Task: estimate the r2SCAN result for Pb6S2SeTe3 in #12 (remark: doubtful).
Answer: CBM effective mass 0.16 m_e